{"formula": "near-interface V_O–N defect in the o-Hf0.5Zr0.5O2(100)/a-Al2O3 stack", "case": "0.0 Å into the amorphous Al2O3 from interface 1", "xc": "r2SCAN", "remark": "one site in one model; a metastable level in HSE06; the glass itself may hold the carrier; the same calculation in HSE06 missed its lab check", "CTL (+3/+2) relative to the o-Hf0.5Zr0.5O2 VBM [eV]": 0.70}